First-principles data

r2SCAN predicts that monoclinic AlIn₄ScN₆ in No. 8 (+2% uniaxial strain along [100]) has a theoretical energy band gap of 1.00 eV. LDA gives rhombohedral Al₅P₂As₂Sb in No. 160 a density of 3.431 g/cm3, a mean nearest-neighbor separation of 2.416 angstrom, an a-axis lattice constant of 3.998 angstrom, a lattice parameter c of 49.12 angstrom and an average distance from the Al site to its 4 nearest neighbors of 2.454 angstrom. rev-vdW-DF2 predicts that monoclinic indium germanate (+2% uniaxial strain along [010]) has a directionally averaged hole effective mass (harmonic mean) of 1.368 mₑ. AM05 predicts that monoclinic AgLiF₂ in No. 8 (-1.6% uniaxial strain along [100]) has a CBM effective mass of 0.75 mₑ. PBE predicts that orthorhombic TiSi (titanium monosilicide) in No. 65 (+2% uniaxial strain along [010], other dimensions held) has a lowest zone-center optical phonon frequency (negative if imaginary) of 105.2 cm^-1. PBEsol gives cubic perovskite strontium stannate (on the lattice of BaSnO3) (remark: without LO-TO splitting) a highest phonon wavenumber at q = 0 (without LO–TO splitting) of 625 cm^-1. PBE predicts that tetragonal Ir₂EuGe₂ in No. 139 has a density of 12.14 g/cm3, a mean nearest-neighbor separation of 2.634 angstrom, an a-axis lattice constant of 4.197 angstrom, a lattice parameter c of 10.58 angstrom and an average distance from the Ir site to its 4 nearest neighbors of 2.480 angstrom. Measurements on it find a = 4.172, c = 10.543 Å (CeAl2Ga2 type). PBEsol predicts that 2H-silicon carbide in No. 186 (+1.5% biaxial strain in the (10-10) plane) has a strain energy per atom of 7.768 meV per atom and an avg. in-plane stress (+ = tension) of 7.889 GPa. PBEsol predicts that orthorhombic barium fluoride has a total (electronic + ionic) dielectric constant of 12.2. In the lab, BaF2 (Fm-3m) shows a static permittivity of 7.35 (single crystal, 300 K, at 7.9 GHz). LDA predicts that monoclinic NbTi₂N₃ in No. 12 (+3.6% shear strain between [010] and [100]) has a mean nearest-neighbor separation of 2.084 angstrom, a shortest N–X distance (X in the first shell) of 2.052 angstrom and a longest N bond length in the first coordination shell of 2.171 angstrom. PBE gives Na2CO3 in C2/m a mean electronic dielectric constant ε∞ of 2.360 and a zero-frequency electronic refractive index (directional average) of 1.536. In experiments on Na2CO3 (C2/m), the refractive index is 1.535 (powder). PBE predicts that a nanosheet of TiCl₃ (titanium trichloride) (on the lattice of AlCl3) has an E_vac − EF of 5.22 eV. HSE06 gives tetragonal SnSi₁₁ in No. 115 (+3% biaxial strain in the (001) plane) a theoretical min. direct gap of 0.553 eV. PBE gives trigonal PtNbHfSe₆ in No. 156 (remark: doubtful: it includes the strain energy of another functional's geometry) an E_f of -0.83 eV per atom. PBE predicts that wurtzite aluminum antimonide in No. 186 has a directionally averaged hole effective mass (harmonic mean) of 0.195 mₑ. As measured, AlSb (F-43m) has a hole mass of 0.4 m_e (mean value). PET-OMat-S (machine-learned potential) predicts that rhombohedral ordered Ga₁.₅Al₀.₅O₃ in No. 146 (+2% biaxial strain in the (0001) plane, other dimensions held) has a strain energy per atom of 12.13 meV per atom and an avg. in-plane stress (+ = tension) of 9.534 GPa. LDA predicts that orthorhombic Al₃P₂As in No. 44 has a total (electronic + ionic) dielectric constant of 10.8. PBE0 predicts that ZB indium arsenide (-2.4% biaxial strain in the (001) plane, other dimensions held) has a theoretical energy band gap of 0.28 eV. In the lab, unstrained InAs (F-43m) shows a band gap of 0.35 eV (bulk). PW91 predicts that orthorhombic FeNa₂O₃ in No. 36 (+1% biaxial strain in the (001) plane) has a magnetic moment of 0.00 μB/atom. PBEsol predicts that KAuCl2 in Amm2 has a density of 5.084 g/cm3, a mean nearest-neighbor separation of 2.680 angstrom, an a-axis lattice constant of 3.868 angstrom, a b lattice parameter of 3.784 angstrom, a lattice parameter c of 13.70 angstrom and an average distance from the K site to its 6 nearest neighbors of 3.046 angstrom. LDA predicts that cubic MnTiSr₂O₆ in No. 225 (+3.6% shear strain between [001] and [110]) has a magnetic moment of 0.30 μB/atom. PBE predicts that tetragonal RuZrSi₂ in No. 123 (remark: without LO-TO splitting) has a highest phonon wavenumber at q = 0 (without LO–TO splitting) of 364 cm^-1. r2SCAN gives rhombohedral Sn₂Cu₃Ni₃ in No. 160 (at 1.5 GPa) a ΔV/V0 of -0.942 %. PBEsol predicts that a nanosheet of YTeI (remark: doubtful) has an ionisation energy of 6.18 eV.